First-principles data

According to harmonic phonons in HSE06 (as a correction to r2SCAN's), Ag3TaS4 (space group P-43m) has an average vibrational frequency calculated with the HSE06 hybrid functional of 178 cm-1, a zero-point vibrational energy calculated with HSE06 of 33.2 meV atom⁻¹, a lowest phonon frequency at cell-doubling wavevectors (HSE06, negative if imaginary) of 22 cm-1, a maximum phonon frequency (HSE06) of 413 cm-1 and a HSE06-calculated mean force constant of the silver sublattice of 52.7 N/m.

According to r²SCAN, monoclinic IrSc3C4 (space group No. 12) has an E_form of -0.6 eV per atom.

At the strained cells' stresses (r2SCAN+rVV10) level, tetragonal Ga4GeSb2Te (space group No. 82) (temperature: 900, bands: hse06, carriers: electrons, doping: 19) shows a longitudinal elastic constant cl (input to AMSET) of 101 GPa.

According to r2SCAN+rVV10, the (010) surface of LaCu2In2 (space group C2/m) has a surface energy σ of 1.3 J/m².

According to Boltzmann equation in r2SCAN, orthorhombic Sc2SrS4 (space group No. 62) has a r2SCAN coherence fraction κC/(κP + κC) at 300 K of 8.67 %, a ratio of maximum to minimum directional lattice thermal conductivity at 300 K from the Boltzmann transport equation with the r2SCAN functional of 2.18, a r2SCAN BTE phonon thermal conductivity κph in the direction of poorest heat conduction at 300 K of 2.71 W/(m K), an average frequency-normalised phonon broadening at 300 K at the r2SCAN level of 1.4 % and a mean κ_lat at T = 300 K obtained by solving the phonon Boltzmann equation with r2SCAN force constants of 3.79 W/(m K).

According to r²SCAN, the (1 1 1) surface of tetragonal RuNa3H7 (space group No. 136) (remark: perhaps lowered by a distortion) has a surface energy σ of 0.4 J/m².

At the r²SCAN level, cubic ThB12 (space group No. 225) shows a density of 5.48 g/cc, a ΔE vs. competing phases of 27 meV atom⁻¹, an atomisation energy per atom of 6.43 eV per atom and a Fermi-level density of states of 0.12 per eV per atom.

According to r²SCAN, the (0 1 0) surface of monoclinic NiZnSi2O6 (space group No. 15) has a valence band maximum below the vacuum level of 6.5 eV.